r2SCAN on HSE06 geometries predicts that a defect pair of a sulfur-on-carbon substitution and a magnesium-on-silicon substitution in 4H-SiC (4H polytype, charge +1, spin 1/2, on the quasi-cubic site of C and the quasi-cubic site of Si, about C1 symmetry, nucleus: C with 4 Si at 1.88 to 1.90 Å, 2.84 Å from the atom with the most spin) (remark: in a test radical the isotropic part was over 25% off the all-electron value) has a ¹³C Fermi contact term a of 17.5 MHz and a b(¹³C) (where A∥ = a + 2b) of 10.4 MHz. r2SCAN on HSE06 geometries predicts that Al on C's site next to interstitial C in C (space group Fd-3m) (charge 0, spin 1/2, about C1 symmetry, nucleus: C with 4 C at 1.33 to 1.48 Å, part of the defect, 1.33 Å from the atom with the most spin) (remark: in a test radical the isotropic part was over 25% off the all-electron value) has a ¹³C Fermi contact term a of -21.2 MHz and a b(¹³C) (where A∥ = a + 2b) of -3.00 MHz.